Calculated properties

compound	space group	system	method	remark	result
hexagonal Laves phase Cr$_{2}$Ta	-	at 20 GPa	r²SCAN	-	density of states within about 0.4 eV of the Fermi level 0.811 states/eV per atom
Pt8GeSi3	Pm	on the lattice of Ni8GeSi3	r²SCAN	-	density of states within about 0.4 eV of the Fermi level 0.259 states/eV per atom
Ti$_{5}$Ge$_{3}$	P6$_{3}$/mcm	-2% biaxial strain in the (11-20) plane	GGA-PBEsol	doubtful: the average over energy may be far from the value at the Fermi level itself, and can even change the other way	density of states within about 0.4 eV of the Fermi level 0.691 states/eV per atom
α-dicobalt silicide	-	-	GGA-PBE	-	density of states within about 0.4 eV of the Fermi level 0.902 states/eV per atom; spin polarisation near the Fermi level -8.47 %; largest spin moment on one atom 0.502 μB